First-principles data

Calculations on a Zn atom (neighbours O at 1.90, 1.98, 2.03 and 2.04 Å; nearest metal Zn at 2.69 Å) in amorphous oxide with a metal composition of In:Ga:Zn = 1:3:6 (defect-free, quenched sample 7) with LAK ΔSCF on r²SCAN geometries (remark: not checked against measurements; a learned potential made the glass) yield a XPS chemical shift ΔE_b of the Zn 2p level relative to its mean in the defect-free film of 0.45 eV.
With HSE06 ΔSCF on r²SCAN geometries, we obtain for an O atom (neighbours Ga at 1.84 Å (which has 5 O), Ga at 1.94 Å (5 O), Ga at 2.16 Å (4 O); 2.45 Å from the defect) at an O vacancy holding two H (charge 0; as two H on metals; the missing O was bonded to 3 Ga; nearest metals Ga at 1.9 Å, Ga at 2.3 Å, Ga at 2.7 Å, Ga at 3.0 Å and Ga at 3.3 Å) in a-InGaO (In:Ga = 1:2) (remark: not checked against measurements; a learned potential made the glass; includes a lasting rearrangement of the glass) a XPS chemical shift ΔE_b of the O 1s level relative to its mean in the defect-free film of -0.41 eV.
Calculations on GaP (F-43m) with Te replacing 1.56% of the P atoms (3.9×10²⁰ cm⁻³) (periodic array of neutral dopants, at the undoped r2SCAN lattice, no spin-orbit coupling) with r2SCAN (remark: not checked against measurements) yield a Fermi energy measured from the bottom of the conduction band for rigid filling of the undoped host bands with as many electrons of 0.141 eV and a D(E_F) for rigid bands of the pure host at matched electron density of 4.3e+21 per eV per cm³.
Calculations on an O atom (bonded to 4 In; 3.52 Å from the defect) at interstitial H (charge -1; as a hydroxyl; nearest metals In at 2.5 Å, In at 2.6 Å, In at 2.8 Å, In at 2.9 Å and In at 3.0 Å) in amorphous In2O3 with LAK on r²SCAN geometries (remark: such values missed their lab check; a learned potential made the glass; it may ionize in a larger cell; metals trap two of the electrons, and in HSE06 such forms are almost never as stable as charge +1; includes a lasting rearrangement of the glass) yield a C_Q (e²qQ/h) of ¹⁷O of -2.29 MHz.
Calculations on the reaction H2(g) + Cl* → H* + HCl(g) (exchange with a surface group; the molecule's H atom bonds to the surface group's Cl atom, and the rest of the molecule stays on the surface) at a surface Al atom on otherwise clean AlSb(110) surface (a neighbouring Sb bears H, 1.61 nm² cell) with transition-state theory on RPBE//r²SCAN+rVV10 (remark: not checked against measurements) yield a log10 of the number of barrier crossings per second per free site from the gas at 1 Torr, 400 °C of -8.7, a log10 of the number of barrier crossings per second per free site from the gas at 1 Torr, 550 °C of -6.4 and a log10 of the number of barrier crossings per second per free site from the gas at 1 Torr, 700 °C of -4.8.
With rev-vdW-DF2//r²SCAN+rVV10, we obtain for the etch step HCl(g) → Cl (on 1 Ti) + H (on 1 O), with the surface's Ti-F formed (HCl splitting its H-Cl bond, starting over Ti and O) on fluorinated anatase TiO2(001), with 4.7 terminal F per nm² (1.28 nm² cell) (remark: not checked against measurements; other bonds change too) a ΔE_rxn for the same dissociation from isolated reactants to the lowest-energy product located (not necessarily the bonding shown in the equation) of -0.54 eV.
Calculations on Ge on P's site in zinc-blende GaP (space group F-43m) (charge 0, spin 1/2, about C1 symmetry, nucleus: P with 4 Ga at 2.36 to 2.38 Å, 3.89 Å from the atom with the most spin) with HSE06 (remark: sensitive to the k-mesh; the isotropic part lacks core polarization) yield an isotropic ³¹P hyperfine coupling constant of 27.3 MHz and an axial hyperfine parameter b of phosphorus-31 (with A∥ = a + 2b) of 22.9 MHz.
With r2SCAN, we obtain for the point defect Fe_N in NV (space group P-6m2) (remark: not checked against measurements) a Fe impurity formation energy, referenced to bulk Fe and N2 of 8.57 eV.
Calculations on an O atom (bonded to 4 Zn; 2.65 Å from the defect) at an O vacancy holding two H (charge 0; as two H on metals; the missing O was bonded to 4 Zn; nearest metals Zn at 1.9 Å, Zn at 1.9 Å, Zn at 2.3 Å, Zn at 2.4 Å and Zn at 3.1 Å) in a-InZnO (In:Zn = 1:5) with LAK on r²SCAN geometries (remark: such values missed their lab check; a learned potential made the glass) yield a C_Q (e²qQ/h) of ¹⁷O of 2.02 MHz.
With r²SCAN+rVV10, we obtain for the reaction Zr-O + CH3OH → Zr-OCH3 + H-O of one molecule with one Zr-O bond in a-ZrO2 (at one 2.18 Å bond picked for a low product, with the attacked Zr bonded to 6 O, and the leaving O to 4 Zr at angles of 100°, 103° and 106° to the bond, in the product) (remark: a learned potential made the glass; other bonds change too; the attacked bond doesn't fully break) a r(Zr_attacked–O_leaving) of 2.25 Å, a d(Zr–O) between the attacked atom and the O from the molecule of 2.26 Å, a distance between the O of the molecule and the transferred H of 3.10 Å and a distance d(O–H) between the leaving and transferred atoms of 1.01 Å.
With r2SCAN, we obtain for an unsupported (001) film with a thickness of 0.73 nm, made of HfSi2 (space group Cmcm) (4 atomic layers, 300 K, current along [1-10]) (remark: not checked against measurements) a ballistic-limit G/W (chemical potential shift Δμ = -0.2 eV) of 4.79 G₀/nm, a ballistic-limit G/W (chemical potential shift Δμ = -0.1 eV) of 5.05 G₀/nm, a ballistic-limit G/W (chemical potential shift Δμ = +0.1 eV) of 4.30 G₀/nm and a ballistic-limit G/W (chemical potential shift Δμ = +0.2 eV) of 3.97 G₀/nm.
Calculations on an ordered monolayer of the carboxylic acid C11H5F17O2 (R-COOH → RCOO* + H*, R = 1H,1H,2H,2H-perfluorodecyl, H* on a surface anion) on unmodified GaN (10-10) surface (3.04 molecules per nm², 1 per cell) with rev-vdW-DF2 (remark: this kind of calculation missed its lab check; such tilts were far too large) yield a tilt angle of the tails relative to the surface normal of 43 degrees.